Y5Si3 (space group P63/mcm), Ge substituting for Si, 1 in 12
functional: DFT-PBEsol
density of states within about 0.4 eV of the Fermi level: 0.674 states/eV per atom